{"compound": "thiospinel MgCr₂S₄", "method": "DFT-r2SCAN", "energy lowering from the most stable collinear to a spiral spin structure [meV per magnetic atom]": 0.0, "spin-spiral rotation angle per unit length [° per nm]": 0, "spin-spiral turn angle between the closest neighbors that turn, measured from collinear alignment [degrees]": 0.00, "portion of the energy cost of twisting the magnetic order offset by frustrated couplings [%]": 60}
{"compound": "sigma-Ni₂P₂O₇", "method": "r2SCAN+U", "energy lowering from the most stable collinear to a spiral spin structure [meV per magnetic atom]": 0.0, "spin-spiral rotation angle per unit length [° per nm]": 0, "spin-spiral turn angle between the closest neighbors that turn, measured from collinear alignment [degrees]": 0.00}
{"compound": "β-CrPO4", "space_group": "Cmcm", "method": "r2SCAN+U", "energy lowering from the most stable collinear to a spiral spin structure [meV per magnetic atom]": 0.2}